N-covered Nb(110) at a coverage of 3.3 N atoms/nm², starting from the clean surface, surface unit cell of 0.92 nm²
functional: r2SCAN+rVV10
remark: this method missed its lab check on level shifts
Φ: 4.39 eV
work function change relative to the unmodified surface: -0.30 eV

Si/Ce co-substituted Pca2₁ Hf0.5Zr0.5O2 (Si on 3.12% of cation sites, Ce on 3.12% of cation sites), fully relaxed, single Hf15Zr15SiCeO64 SQS
functional: r2SCAN+rVV10
density (ρ): 8.103 g/cc
effective polar vibrational mode frequency: 305 cm⁻¹

gaseous Zr(GeH3)(NMe2)3, name: tris(dimethylamido)(germyl)zirconium
functional: ωB97M-V without VV10//ωB97X-D3(BJ)
total dipole moment: 4.43 D

Co at the coincidence interface of Rh(111) with bcc Ta(110), A = 0.75 nm² per solute, coincidence lattice of 6:5 surface meshes, azimuthal rotation 19.5°, Ta strained by -0.4% and -2.4%
functional: PBEsol
remark: the same calculation in r2SCAN missed its lab check; an idealized interface, with no sites tried inside the Ta; the conductor would break within itself first
Rice-Wang change in work of separation per solute atom, solute on the Ta fracture surface (negative if embrittling): 0.16 eV

F-doped amorphous In-Zn-O (one F_O, In:Zn = 1:3), per-site values, averaged
functional: HSE06
remark: a learned potential made the glass; not checked against measurements; the sites that gave a value needn't be typical; some of the neutral vacancies are shallow in r2SCAN, and may ionise in a larger cell
Fermi level, counted upwards from the conduction band minimum, at which the ion takes two electrons and parts into a neutral O vacancy and a distant ion (charge +1): 0.86 eV

monoclinic HfO2 [P21/c, monoclinic], (La_Hf–C_O) defect complex, 3-coordinate O site, mean O–Hf bond length 2.08 Å, spin-only moments 0 μB (charge +3) and 1 μB (charge +2)
functional: DD-r2SCAN
remark: it has rearranged away from the named sites; such values missed their lab check
Franck–Condon relaxation energy in charge state +3 after a vertical transition from charge state +2: 1.58 eV
SHR in charge state +3, from the geometry of charge state +2: 37
effective phonon frequency ħΩ for charge state +3 in the +3/+2 configuration coordinate diagram: 38 meV
Franck–Condon relaxation energy in charge state +2 after a vertical transition from charge state +3: 1.39 eV
SHR in charge state +2, from the geometry of charge state +3: 32
effective phonon frequency ħΩ for charge state +2 in the +3/+2 configuration coordinate diagram: 39 meV

alpha-quartz SiO2, (N_O–C_Si) defect complex, lowest-energy configuration for each charge state
functional: r2SCAN
remark: not checked against measurements
defect relaxation volume for q = 0: -24.2 Å³

amorphous Ga-Zn oxide (Ga:Zn = 1:2), 84 O atoms, defect-free, quenched sample 6
functional: r2SCAN with semicore states
remark: such values missed their lab check; a learned potential made the glass
¹⁷O C_Q magnitude averaged over all sites: 3.64 MHz
mean oxygen-17 quadrupolar coupling magnitude C_Q for the 42 atoms with 3 metal nearest neighbours: 4.68 MHz
mean oxygen-17 quadrupolar coupling magnitude C_Q for the 42 atoms with 4 metal nearest neighbours: 2.60 MHz

NH2/H-terminated AlN(10-10) (one NH2 per surface Al, one H per surface N), reaction N-H* + ZrCl4 → N-ZrCl3* + HCl (first ligand exchange), 0.93 nm² surface cell
functional: transition-state theory on r2SCAN+rVV10
remark: this method missed its lab check on barriers; other bonds change too; the products lie above the transition state
log10 of k in s⁻¹ for the step from an intermediate over the barrier at 100 °C: 4.9
log10 of k in s⁻¹ for the step from an intermediate over the barrier at 200 °C: 6.5
log10 of k in s⁻¹ for the step from an intermediate over the barrier at 300 °C: 7.5
log10 of k in s⁻¹ for the step from an intermediate over the barrier at 400 °C: 8.2

a-SiBCN (8 at.% H, Si28B24N54C8H10 supercell), reaction B-C + CH3OH → B-OCH3 + H-C of one molecule with one B-C bond, mean of representative bonds, n = 3
functional: r2SCAN on r2SCAN+rVV10 geometries
remark: barely checked against measurements; the glass is a bond-switching model; this glass's gap and easiest reactions may be those of defects; probably about 0.2 eV too low, to judge by coupled cluster on molecules; many such bonds gave no path
ETS (vs. free gas + empty glass): 2.26 eV

amorphous Ga2O3 (a-Ga2O3), Ga atom (bonded to 5 O; to 4 O without the defect; 2.49 Å from the defect) at interstitial H (charge +1; as a hydroxyl; nearest metals Ga at 2.3 Å, Ga at 2.3 Å, Ga at 2.5 Å, Ga at 2.5 Å and Ga at 3.1 Å)
functional: r2SCAN
remark: such values missed their lab check; a learned potential made the glass
gallium-71 quadrupolar coupling C_Q: 6.8 MHz
electric field gradient asymmetry parameter: 0.58

4H-SiC [P63mc], S on C's site next to a vacancy of C, 4H polytype, charge +2, Cs symmetry, atom: the defect's S, with 4 Si as neighbours
functional: RPBE at r2SCAN's lattice
Einstein frequency along the stiffest axis (all other atoms fixed): 397 cm⁻¹